DFT results

compound; space group; system; method; remark; result
Ba2CaTi3O9; P-3m1; on the lattice of Ba2SrTi3O9; r2SCAN+rVV10; -; hole eff. mass (directional harmonic avg.) 1.179 m_0
Ba3Pb2O7; I4/mmm; -; LAK; doubtful; hole eff. mass (directional harmonic avg.) 2.485 m_0
Mo₄SeTe₇; P3m1; -; rev-vdW-DF2; -; hole eff. mass (directional harmonic avg.) 1.604 m_0
Si2GeO6; C222; -; r2SCAN meta-GGA; doubtful; hole eff. mass (directional harmonic avg.) 2.992 m_0
lead metasilicate (PbSiO₃); Pm3̄m; ε_biax = -0.8% in the (111) plane; WC; -; hole eff. mass (directional harmonic avg.) 0.476 m_0
WMo₃Te₈ (tungsten molybdenum telluride); Pmm2; -; r2SCAN meta-GGA; doubtful; hole eff. mass (directional harmonic avg.) 1.364 m_0
Sn₃PO₄F₃; R3; ε_biax = +1% in the (0001) plane; DFT-LDA; -; "hole eff. mass (directional harmonic avg.) 2.587 m_0; strain energy per atom 0.406 meV per atom; half-trace of the in-plane stress tensor (compression negative) 0.390 GPa"
La₂CrO₆ (lanthanum chromium oxide); I4̄2m; -; DFT (PBEsol); doubtful; hole eff. mass (directional harmonic avg.) 2.305 m_0
SnGeSi₂O₈; C2; -1.6% strain applied along the [100] axis; r2SCAN+rVV10; -; "hole eff. mass (directional harmonic avg.) 2.977 m_0; strain energy per atom 0.491 meV per atom; σ_uniaxial (tensile > 0) -0.443 GPa"
GaAl₃P₂As₂; Pm; +1.6% strain applied along the [001] axis; DFT (PBEsol); -; "hole eff. mass (directional harmonic avg.) 0.258 m_0; strain energy per atom 1.949 meV per atom; σ_uniaxial (tensile > 0) 1.853 GPa"
Zn₂SnGeO₆; R3; -; DFT (PBE); doubtful; hole eff. mass (directional harmonic avg.) 2.422 m_0
Na₄Au₂SbAs; Amm2; +1.5% (100) biaxial strain, out-of-plane dimension fixed; DFT (PBE); -; "hole eff. mass (directional harmonic avg.) 0.315 m_0; strain energy per atom 1.920 meV per atom; half-trace of the in-plane stress tensor (compression negative) 0.930 GPa"
Zn₃InScO₆ (zinc indium scandium oxide); R3m; +2% strain applied along the [112̄0] axis; r2SCAN meta-GGA; -; "hole eff. mass (directional harmonic avg.) 1.307 m_0; strain energy per atom 1.997 meV per atom; σ_uniaxial (tensile > 0) 2.584 GPa"
YScTa2O8; P2; -; DFT-LDA; -; hole eff. mass (directional harmonic avg.) 1.964 m_0
ZnSn₃O₄ (zinc tin oxide); P4mm; at a pressure of 1.5 GPa; r2SCAN+rVV10; -; hole eff. mass (directional harmonic avg.) 0.876 m_0
W₄Se₇S; Cm; shear strain of +0.75% between the [001] and [010] directions; PBE+D3(BJ); -; "hole eff. mass (directional harmonic avg.) 0.821 m_0; strain energy per atom 0.290 meV per atom; shear stress τ 0.631 GPa"